compound	system	method	remark	¹⁷O C_Q [MHz]
amorphous InGaZnO4 with a low mass density of 4.75 g cm⁻³	O atom (bonded to 1 In, 1 Ga and 1 Zn at 1.84 to 2.08 Å), sample 7, generated by quenching, no defect introduced	r2SCAN with semicore states	such values missed their lab check; a learned potential made the glass	5.55
amorphous 1:3:2 indium-gallium-zinc oxide	O atom (bonded to 1 Ga and 2 Zn; 3.62 Å from the defect) at an O vacancy holding one H (charge +1; as H on metal; the missing O was bonded to 2 In and 1 Ga; nearest metals Ga at 1.8 Å, In at 2.1 Å, In at 2.2 Å, Ga at 3.1 Å and Ga at 3.2 Å)	HSE06 on r2SCAN geometries	such values missed their lab check; a learned potential made the glass	4.62
amorphous In-Ga-Zn oxide (In:Ga:Zn = 2:1:1)	O atom (bonded to 3 In at 2.05 to 2.18 Å), defect-free, quenched sample 2	r2SCAN with semicore states	such values missed their lab check; a learned potential made the glass	3.44
amorphous Ga-Zn oxide (Ga:Zn = 1:2)	O atom (bonded to 4 Zn at 1.93 to 1.98 Å), defect-free, quenched sample 1	LAK on r2SCAN geometries	such values missed their lab check; a learned potential made the glass	2.98
amorphous 5:1:6 indium-gallium-zinc oxide	O atom (bonded to 3 In; 2.72 Å from the defect) at an O vacancy (charge 0; the missing O was bonded to 2 In and 2 Zn; nearest metals Zn at 1.7 Å, In at 1.8 Å, In at 2.0 Å, Zn at 2.4 Å and Zn at 3.1 Å)	LAK on r2SCAN geometries	such values missed their lab check; a learned potential made the glass	-2.73